Compound, Case, Functional, Remark, Result
clean TiSi₂(001) with the C54 structure, "reaction Hf(NMe2)4 → C8H23HfN4* + H* (by C-H scission; Hf(NMe2)4 = tetrakis(dimethylamido)hafnium) at a full inhibitor layer of 3-hexyne (bound by hexyne → C6H9* + H*; 2.6 per nm²), less one molecule per cell,, 1.57 nm² slab cell, gas phase at 10 Pa", transition-state theory on r²SCAN+rVV10, "not checked against measurements; from a constrained structure, not a true saddle; the slab has a lower form; with estimated vibrations", log10 of the rate constant of the reverse reaction in s⁻¹ at 250 °C 2.9; log10 of the reaction probability per impingement at T = 250 °C -4.9
"Ru (0001), bare", "reaction C8H20NSi* → CH2* + C7H18NSi* at a full inhibitor layer of (tert-butyl)(dimethylamino)dimethylsilane (bound by SiMe2(tBu)(NMe2) → SiC8H20N* + ½ H2; 1.9 per nm²), slab cell with a surface area of 1.57 nm²", transition-state theory on rev-vdW-DF2//r²SCAN+rVV10, r2SCAN+rVV10 missed its lab check on layers' densities and losses; other bonds change too; the products may lie far above their lowest places; with estimated vibrations, log10 of the rate constant of the reverse reaction in s⁻¹ at 250 °C 10.9
bare TiN(100), "reaction MoCl5 → MoCl4* + Cl* at a full inhibitor layer of phenylphosphonic acid (bound by PhPO3H2 → PC6H6O3* + ½ H2; 4.5 per nm²), less one molecule per cell,, 1.78 nm² cell, gas at 10 Pa", transition-state theory on rev-vdW-DF2//r²SCAN+rVV10, "not checked against measurements; a product has no bond to the surface, and might desorb; each molecule is taken to wait as the bound ion; from a constrained structure, not a true saddle; the top may be a constrained point on the way into the layer; with estimated vibrations", log10 of the rate constant of the reverse reaction in s⁻¹ at 400 °C 6.5
bare Cu(111), "reaction HfCl4 → HfCl3* + Cl* at a full inhibitor layer of butylamine (bound by BuNH2 → C4H10N* + ½ H2; 6.1 per nm²), 1.48 nm² cell, gas at 10 Pa", transition-state theory on optB88-vdW//r²SCAN+rVV10, "not checked against measurements; a product has no bond to the surface, and might desorb; an inhibitor lifts off the surface, over an unknown barrier; from a constrained structure, not a true saddle; includes a rearrangement of the surface; the inhibitors move aside, over an unknown barrier; the top may be a constrained point on the way into the layer; with estimated vibrations", log10 of the rate constant of the reverse reaction in s⁻¹ at 250 °C -3.5
"Co (0001), bare", "reaction CoCp(CO)2 → C7H4CoO2* + H* (by C-H scission; CoCp(CO)2 = dicarbonyl(cyclopentadienyl)cobalt), 0.84 nm² slab cell, gas phase at 10 Pa", transition-state theory on optB88-vdW//r²SCAN+rVV10, r2SCAN+rVV10 missed its lab check on sticking probabilities; other bonds change too; with estimated vibrations, log10 of the rate constant of the reverse reaction in s⁻¹ at 250 °C 9.3
a-HfO₂ with an OH site density of 6.7 sites/nm², "reaction O-H* + Hf(OiPr)4 → O-Hf(OiPr)3* + iPrOH (Hf(OiPr)4 = tetraisopropoxohafnium) at a full inhibitor layer of bis(dimethylamino)dimethylsilane (bound by SiMe2(NMe2)2 + H* → SiC4H12N* + C2H7N; 1.7 per nm²), 1.19 nm² slab cell, gas phase at 10 Pa", transition-state theory on HSE06-D3(BJ)//r²SCAN+rVV10, "not checked against measurements; a surface atom is drawn up, over an unknown barrier; from a constrained structure, not a true saddle; one patch of a glass that a learned potential made; the top may be a constrained point on the way into the layer; with estimated vibrations", log10 of the rate constant of the reverse reaction in s⁻¹ at 250 °C 9.0; log10 of the reaction probability per impingement at T = 250 °C -11.7
bare W(110), "reaction MoCl5 → MoCl4* + Cl* at a full inhibitor layer of phenylphosphonic acid (bound by PhPO3H2 → PC6H6O3* + ½ H2; 2.0 per nm²), less one molecule per cell,, 1.48 nm² cell, gas at 10 Pa", transition-state theory on rev-vdW-DF2//r²SCAN+rVV10, "not checked against measurements; from a constrained structure, not a true saddle; other bonds change too; with estimated vibrations", log10 of the rate constant of the reverse reaction in s⁻¹ at 400 °C 9.2
amorphous MoO3 with 4.1 OH per nm² (a model of molybdenum's native oxide), "reaction Ru(EtCp)2 → C14H17Ru* + H* (by C-H scission; Ru(EtCp)2 = bis(ethylcyclopentadienyl)ruthenium) at a full inhibitor layer of ethanol (bound by EtOH + OH* → C2H5O* + H2O; 3.4 per nm²), less one molecule per cell,, 1.46 nm² cell, gas at 10 Pa", transition-state theory on rev-vdW-DF2//r²SCAN+rVV10, "not checked against measurements; from a constrained structure, not a true saddle; its electronic state is in doubt; one patch of a glass that a learned potential made; with estimated vibrations", log10 of the rate constant of the reverse reaction in s⁻¹ at 250 °C 0.7